TlZrSe₂ in P3̄m1 by r²SCAN+rVV10 => net magnetic moment 0.00 μB/atom
scheelite-type AgReO₄ by r²SCAN => net magnetic moment 0.00 μB/atom
YPS4 in C2/m by r²SCAN+rVV10 => net magnetic moment 0.00 μB/atom
CaSnSe2 in R-3m by r²SCAN => net magnetic moment 0.00 μB/atom
La₂Ir₂Al in C2/c by r²SCAN => net magnetic moment 0.00 μB/atom
Nb₃ICl₆ in I4/mmm by r²SCAN+rVV10 => net magnetic moment 0.00 μB/atom
Sc₂CBr₂ in P3m1 by r²SCAN+rVV10 => net magnetic moment 0.00 μB/atom
tetragonal BaNi2As2 in I4/mmm by GGA-PBE => net magnetic moment 0.00 μB/atom
CaNd₄S₅F₄ in P4/nmm by r²SCAN (remark: 4f moments left out) => net magnetic moment 0.00 μB/atom
CuSe in P3̄m1 by r²SCAN+rVV10 => net magnetic moment 0.00 μB/atom
marcasite-type OsSb₂ by r²SCAN+rVV10 => net magnetic moment 0.00 μB/atom
ThCr2Si2-type SrCo₂Si₂ by GGA-PBE => net magnetic moment 0.00 μB/atom
YHf₄Bi in Cmcm by r²SCAN (remark: the magnetic order is undecided) => net magnetic moment 0.08 μB/atom
ordered CuIn₀.₅Al₀.₅O₂ in C2/c by r²SCAN => net magnetic moment 0.00 μB/atom
LaRh6Si4 in P-6m2 by r²SCAN => net magnetic moment 0.00 μB/atom
ZrRu₂SiC in Cmcm by r²SCAN => net magnetic moment 0.00 μB/atom